First-principles data

Within PET-OMat-S (machine-learned potential), ordered HgSe0.2Te0.8 in Imm2 (remark: without LO-TO splitting) is found to have a highest-frequency Γ mode without LO–TO splitting of 146 cm⁻¹.